formula  symmetry  case  theory  remark  result
W6V7 (10-11)  R-3m  8.4-Å-thick slab  PET-OMat-S (machine-learned potential)  -  surface energy σ 2.80 J m⁻²
Rb4OBr2  I4/mmm  -  DFT (PBEsol)  -  calculated VBM–CBM gap 0.59 eV
Hf8Si (100)  I4/mmm  13.9-Å-thick slab  hybrid DFT (HSE06)  -  work function φ 3.61 eV
Rh4TiMg3  P4/mmm  Pt_Rh defect, 1 out of 16  DFT (PBEsol)  -  density of states within about 0.4 eV of the Fermi energy 0.375 states/eV per atom
monoclinic TaLaO4  P21/c  -  HISS  -  calculated maximum gap around the Fermi energy 5.838 eV; calculated electronic gap between occupied and empty levels 5.838 eV
GaIn5As3Sb3  P3m1  neutral V_In defect (site 5 of 5), 36-site supercell, all Δμ = 0 relative to the elemental phases  SevenNet-l3i5 (machine-learned potential)  -  E_form 1.84 eV
AuCu2Zn  I-4m2  (100) surface, 3.8 Å film  MACE-MPA-0 (machine-learned potential)  -  surface energy σ 1.12 J m⁻²
NbEuNaKO5 (100)  P4/nmm  11.3-Å-thick slab  hybrid DFT (HSE06)  doubtful: it includes the strain energy of another functional's geometry  surface energy σ 0.74 J m⁻²
CuLuAs2 (100)  P4/nmm  5.7-Å-thick slab  DFT (r2SCAN)  -  mean nearest-neighbour distance 2.597 angstrom; extent of the slab's atomic coordinates along the surface normal 4.392 angstrom; minimum distance between any two atoms 2.363 angstrom
Al4Pt2Co (0001)  R-3m  20.3-Å-thick slab  LDA (VWN)  doubtful: the average over energy may be far from the value at the Fermi level itself, and can even change the other way  density of states within about 0.2 eV of the Fermi energy 0.174 states/eV per atom
CaPdCuGa  R3m  (11-20) surface, 8.6 Å film  hybrid DFT (HSE06)  -  calculated VBM–CBM gap 0.00 eV
ullmannite-type IrSbSe  -  -  DFT (PBEsol)  -  strong-absorption edge at α = 10 × 10⁴ cm⁻¹ 1.702 eV; reflectance at 589 nm 52.17 %; refractive index at a wavelength of 589 nm 5.747; refractive index at a wavelength of 193 nm 1.563; 193 nm extinction coefficient 2.538
YSi2  P6/mmm  As_Si defect, 12.5% As doping  DFT (PBEsol)  -  density of states within about 0.4 eV of the Fermi energy 0.504 states/eV per atom
In2Hf4BN  P-3m1  -  hybrid DFT (HSE06)  -  density of states within about 0.2 eV of the Fermi energy 0.279 states/eV per atom
PtN2  Pa-3  Y substituting for Pt, 1 in 8  hybrid DFT (HSE06)  -  calculated maximum gap around the Fermi energy 0.840 eV; calculated electronic gap between occupied and empty levels 0.000 eV
Ti2C (11-20)  P-3m1  9.1-Å-thick slab  rev-vdW-DF2  -  density of states within about 0.2 eV of the Fermi energy 1.023 states/eV per atom